Simulation summary

According to DFT (PBEsol), anti-site disordering in Co<sub>2</sub>Si [Pnma, #62] (long-range order parameter S = 0.91 (S = 1 fully ordered, S = 0 fully random), ferromagnetic starting moments) has a typical distance from Si to the nearest Si of 2.98 Å, a typical distance from Si to the nearest Co of 2.26 Å and a typical distance from Co to the nearest Co of 2.44 Å.